{"compound": "Ag2Te2Se", "space_group": "R-3m, rhombohedral", "system": "(101)-oriented surface", "method": "r²SCAN+rVV10", "surface formation energy [J/m^2]": 0.49}
{"compound": "Pt2LuSi", "space_group": "Pnma, orthorhombic", "system": "(211)-oriented surface", "method": "GGA-PBEsol", "surface formation energy [J/m^2]": 1.70}